The (100) surface of HfO2 (P42/nmc) (3.6 Å film) was studied in DFT (PBEsol), where its electron affinity equals 2.17 eV. When HfO2 (phase not stated) is measured, the electron affinity is 2.5 eV.

A freestanding sheet of VPt3S4Se4 was studied in HLE17 (remark: doubtful), where its electron affinity equals 6.81 eV.

The (100) face of Rb2NiCl5 (No. 107) (film thickness 17.6 Å) was studied in HSE06 hybrid DFT, where its electron affinity equals 5.84 eV.

The (100) face of ordered Mg0.4Cd0.6S (No. 119) (film thickness 6.1 Å) was studied in DFT (PBEsol), where its electron affinity equals 3.85 eV.

Within HISS, the (11-20) surface of CaHgO2 (P63/mmc) (5.3 Å film) is found to have an electron affinity of 1.60 eV.

Within r2SCAN+D3(BJ), the (100) face of CaRhSiN (No. 129) (film thickness 3.9 Å) is found to have an electron affinity of 3.40 eV.

Within r2SCAN+rVV10, the (110) face of Ca2CdSb2 (No. 62) (film thickness 7.7 Å) is found to have an electron affinity of 3.40 eV.

Within HSE06 hybrid DFT, the (11-20) face of Cd2SnS2Se (No. 156) (film thickness 4.0 Å) is found to have an electron affinity of 3.12 eV.

Within r2SCAN+D4+SOC, the (11-20) face of ordered MgS0.5Te0.5 (No. 160) (film thickness 12.8 Å) is found to have an electron affinity of 3.05 eV.

Within HSE06 hybrid DFT, the (11-20) face of Ca3STe2 (No. 164) (film thickness 6.4 Å) is found to have an electron affinity of 2.60 eV.

Within DFT (PBEsol), the (010) face of ordered Mg0.5Cd0.5S (No. 33) (film thickness 8.1 Å) is found to have an electron affinity of 3.83 eV.

The (010) face of Ga3Al3Sb2PAs3 (No. 8) (film thickness 18.4 Å) was studied in DFT (PBEsol), where its electron affinity equals 4.29 eV.